Computed values

According to harmonic transition-state theory on r2SCAN+rVV10//rev-vdW-DF2, cleavage of hydrogen from surface-bound PH3, with PH2 and H both staying adsorbed, on NiAl(100) terminated by aluminum (remark: the same calculation in rev-vdW-DF2 missed its lab check on barriers) has a 200 °C forward rate constant, log10(k/s⁻¹) of 8.9, a 300 °C forward rate constant, log10(k/s⁻¹) of 9.5, a 400 °C forward rate constant, log10(k/s⁻¹) of 9.9, a log₁₀(k_−1/s⁻¹), reverse step, per site with θ = 1 for each reacting adsorbate, T = 300 °C of -1.9 and a log10 of the reactive sticking coefficient at 300 °C of 0.0.
At the DFT-HSE06 level, near-interface O interstitial in the o-Hf0.5Zr0.5O2(100)/a-SiO2 stack (0.1 Å into the orthorhombic Hf0.5Zr0.5O2 from interface 1, bonded to 2 Hf + 1 Zr at charge +1, bonded to 1 Hf + 1 Si + 1 Zr at charge -2) (remark: one site in one model; the defect moves or rebonds away from this site; this method missed its lab check) shows a U_eff (q = 0) of 0.94 eV and a U_eff (q = -1) of -1.18 eV.
At the DFT-r2SCAN level, oxygen vacancy near the SiO2/Ge(001) interface (0.4 Å into the Ge from interface 2, Ge coordination 2) (remark: one site in one model; the same calculation in HSE06 missed its lab check) shows a U_eff (q = -1) of -1.25 eV.
At the DFT-PBEsol level, boron at the coincidence-lattice interface of molybdenum (110) with the (0001) face of β-phase Si3N4 (solute coverage 1 atom per 1.05 nm², 15:2 coincidence cell, 19.5° rotation, Si3N4 strained 3.6% and 1.5%) (remark: the same calculation in r2SCAN missed its lab check; an idealized interface, with no sites tried inside the Si3N4; the fracture surfaces are metastable) shows a Rice-Wang change in work of separation per solute atom, solute on the Mo fracture surface (negative if embrittling) of 0.44 eV.
According to r2SCAN with half a core hole, an O atom (neighbours Zn at 1.97 Å (which has 4 O), Zn at 1.98 Å (4 O), Zn at 2.00 Å (4 O), Zn at 2.02 Å (4 O)) in amorphous oxide of In and Zn in the atomic ratio 1:2 (non-defective cell, melt-quench realization 1, spectrum broadened by 1 eV, photon energies calibrated using the experimental ZnO peak) (remark: not checked against measurements; a learned potential made the glass) has a maximum cross section σ_max of the sole O K-edge absorption peak of 1.45 Mb.
According to r2SCAN on HSE06 geometries, a B–S defect pair (BC–SC) in 4H-silicon carbide (4H polytype, charge 0, spin 1/2, on the hexagonal site of C and the quasi-cubic site of C, about C1 symmetry, nucleus: C with 4 Si at 1.84 to 1.89 Å, 1.84 Å from the atom with the most spin) (remark: probably depends on the cell's size; in a test radical the isotropic part was over 25% off the all-electron value) has an isotropic HFCC for ¹³C of 41.0 MHz and an anisotropic ¹³C HFC A_aniso (A∥ = A_iso + 2A_aniso) of 0.76 MHz.
At the DFT-HSE06 level, a Ga–H defect pair (Ga_{Hf}–H_{i}) in ordered Hf0.5Zr0.5O2 (Pc, No. 7) (alloy with ordered site occupancies, energetically preferred defect structure taken separately for each charge) (remark: not checked against measurements) shows a V_rel (q = -2, E_F = VBM) of 3.2 Å^3, a V_rel (q = -2, E_F = CBM) of -0.3 Å^3, a gradient of formation energy against tensile biaxial strain, (001) plane, charge -2, p-type limit (E_F at VBM) of -48 meV/% and a dE_f/dε (uniaxial stress ∥ [100], tensile ε > 0, q = -2, E_F = E_VBM) of 29 meV/%.
According to optB88-vdW//rev-vdW-DF2, SiH4(ads) → SiH3(ads) + H(ads) on Si-terminated tetragonal MoSi2(112), PF3-precovered at 4.0 nm⁻² (supercell area of 1.24 nm²) (remark: the same calculation in rev-vdW-DF2 missed its lab check on clean surfaces' barriers; the surface itself rearranges; the layer rearranges into a lower form than its reference; an adsorbed state may be short-lived; the layer has a lower arrangement that the search missed; counts from the reactant's rearranged layer; the top may be too high, as its layer is in a higher form than the reactant's; the search may have missed a lower arrangement of the layer) has an activation energy (E_a) relative to the adsorbed reactant state of 0.98 eV.
According to LAK on r2SCAN geometries, an H atom (neighbours Zn at 1.65 Å (which has 3 O), Ga at 1.73 Å (4 O); nearest O at 2.43 and 2.55 Å) at interstitial H (charge -1; as H on metal; nearest metals Zn at 1.6 Å, Ga at 1.7 Å, Ga at 3.5 Å, In at 3.5 Å and In at 3.6 Å) in amorphous InGaZnO_x (In/Ga/Zn molar ratio 1/1/2) (remark: such values missed their lab check, which had only other elements; a learned potential made the glass; usually not the lowest form at this charge) has a C_Q (e²qQ/h) of ²H of 0.087 MHz and a η (EFG) of 0.12.
At the rev-vdW-DF2 level, the reaction RuCp2* → Ru(Cp)* + (Cp)* on Ru(0001) precovered with 7.5 CO per nm² (supercell area of 1.59 nm²) (remark: this method missed its lab check on clean surfaces' barriers; any barrier to entering the layer is left out; DFT didn't follow the whole path) shows a saddle-point energy with respect to the gaseous reactant of -0.36 eV.
According to rev-vdW-DF2//r2SCAN+rVV10, β-Si3N4(10-10) with 4.5 NH2 and 4.5 NH per nm², after Cl-for-NH2 exchange at 1.5 per nm² (1.32 nm² supercell) has a vacuum level offset between the modified and unmodified surfaces (modified minus unmodified), referenced to the bulk-like region of the slab of 0.58 eV.
According to DFT-r2SCAN, an In atom (with a share of the trapped electrons; neighbours O at 2.05, 2.13, 2.18 and 2.19 Å; nearest metal Zn at 2.84 Å; 6.68 Å from the defect) at interstitial H (charge -1; as a hydroxyl; nearest metals Zn at 2.5 Å, Zn at 2.5 Å, Zn at 2.5 Å, Zn at 2.8 Å and Ga at 3.2 Å) in amorphous InGaZnO_x (In/Ga/Zn molar ratio 1/1/4) (remark: such values missed their lab check, which had only other elements; a learned potential made the glass; it may ionize in a larger cell; metals trap two of the electrons, and in HSE06 such forms are almost never as stable as charge +1) has a ¹¹⁵In C_Q of 184 MHz and a η (EFG) of 0.29.
According to rev-vdW-DF2, SiCHCH2 adsorbed on Al/Cu-terminated θ-CuAl2(101) (remark: this method missed its lab check) has a formation energy taking CH4(g), SiH4(g) and H2(g) as reference states of 2.14 eV.
At the r2SCAN on HSE06 geometries level, a N–H defect pair (N_{P}–H_{i}) in cubic gallium phosphide (charge 0, spin 1/2, about C3v symmetry, nucleus: P with 4 Ga at 2.35 to 2.36 Å, 5.81 Å from the atom with the most spin, mean of 3 alike) (remark: the isotropic part lacks core polarization) shows an isotropic ³¹P hyperfine coupling constant of 61.8 MHz and a b(³¹P) (A∥ = a + 2b) of 6.13 MHz.
At the HSE06 (relaxed in HSE06) + transition-state theory with r2SCAN prefactors level, H_i defect in amorphous In-W oxide, cation ratio In:W = 14:1 (sample-averaged) (remark: a learned potential made the glass; the activation energy is too high, to judge by measurements on In-Ga-Zn oxides) shows an E_a of defect diffusion in charge state +1, 100–400 °C of 1.22 eV.
According to HSE06 + a hydrogenic model with r2SCAN's band mass, Sc replacing Mo (ScMo) in rhombohedral molybdenum disulfide (remark: less sure for a partly filled d or f shell; not checked against measurements) has an ε(0/−) − E_v of 0.08 eV and an E_c − ε(0/−) of 1.21 eV.
At the PBEsol on rescaled r2SCAN geometries level, a freestanding (111) thin film (t = 2.92 nm) of tantalum nitride (Fm-3m, No. 225) (atomic layers: 23, termination: Ta on both faces) shows a N(E_F) of 0.380 states/(eV atom).
According to PW6B95-D3(BJ)//ωB97X-D3(BJ), the gas-phase ligand exchange Ir(CH2CHCHCH2)Cp + Al(CH3)3 → Ir(CH2CHCHCH2)(CH3) + Al(CH3)2Cp (remark: not checked against measurements) has an enthalpy change at 298 K from the separated reactants to the singlet activated complex of step 1 of 2 of 72.4 kJ mol⁻¹.
According to DFT-HSE06, Si-on-C substitution near the interface of a nitrided SiO2 layer on 4H-SiC(11-20) (on the 4H-SiC side, 3.8 Å from interface 2, site with 4 Si nearest neighbors) (remark: one site in one model; this method missed its lab check) has an E_opt(+1 → 0) above E_V of 4H-SiC of 0.96 eV, a lattice relaxation energy following the vertical +1 → 0 transition of 0.51 eV, an E_opt(0 → +1) above E_V of 4H-SiC of 0.01 eV, a lattice relaxation energy following the vertical 0 → +1 transition of 0.44 eV and a total mass-weighted displacement, +1/0 of 1.1 amu^½ Å.
According to r2SCAN ΔSCF on r2SCAN+rVV10 geometries, a C atom (in C2H6Al; bonded to 3 H and Al; one of 2 alike) of the adsorbed product of the step AlMe3 → AlMe2* + Me* on Cu(111) (clean surface) (adsorbed at a surface density of 1.14 × 10¹⁴ per cm²) (remark: its lab check passed, but had no case like this; the product may have lower forms) has a C 1s BE (vs. E_F, one-point calibration to experiment) of 283.03 eV.
At the DFT-PBEsol level, the band of the Si-H stretch of SiH2 bonded to Cl and Ge (the lower in wavenumber of 2 such; one mode per cell) at the reacting site after the step SiH2Cl2(g) → SiH2Cl* + Cl* (at two bonded surface atoms (bare Si and bare Ge)) on otherwise H-covered Si(110) (1.3 nm² cell) (remark: the product may have lower forms) shows an ω_harm of 2133 1/cm.
At the DLPNO-CCSD(T)/CBS//B3LYP-D4 plus ωB97M-V/SMD solvation level, the formation of HBr and SiBr(OSiH3)3 from Br2 and SiH(OSiH3)3 in aqueous solution (undissociated species, c = 1 mol/L, pure H2O as implicit solvent only) (remark: checked against only a few measurements) shows a Gibbs free energy of reaction at 25 °C of -193.7 kJ mol⁻¹.
At the ωB97M-V/C-PCM//B3LYP-D4 level, the H2O2-induced oxidation in water of the In–N linkage in an InCl2(H2O)–NH2 cluster representing InN (1 M etchant, +3 explicit H2O, multi-step oxidation) (remark: this method missed its lab check; probably too high, as this functional overestimates saddles with a long O-O bond; the metal has fewer neighbors than in many solids, so may react far more easily than its film; the metal may hold too few waters; ωB97M-V's barriers on metals are below measured ones) shows a log10 of the Eyring rate constant per bond (s⁻¹) at 25 °C and 1 M etchant of -12.6.
According to DFT-HSE06, an interfacial In dangling bond backed by two P and one O, with H added, in Al2O3 on In-terminated InP(001) (within InP at 0.3 Å from interface 2, formed by Al2O3 and the lower InP(001) surface ending in a cation plane) (remark: one site in one model; the defect moves or rebonds away from this site; a lower structure may be missing; not checked against measurements) has a passivation reaction energy E_r (products minus reactants) using H2 molecules as the reference, with the Fermi level halfway between the InP band edges of 0.59 eV.